Calculated properties

r²SCAN on HSE06 geometries predicts that the Si–O complex (Si_B–O_N) in zinc-blende BN (charge +1, spin 1/2, about Cs symmetry, nucleus: B with 4 N at 1.56 to 1.58 Å, 2.44 Å from the atom with the most spin) (remark: this charge is never the stable one; in a test radical the isotropic part was over 25% off the all-electron value) has an isotropic ¹¹B hyperfine coupling constant of 5.09 MHz and a ¹¹B anisotropic hyperfine constant b (A∥ = a + 2b) of 0.46 MHz.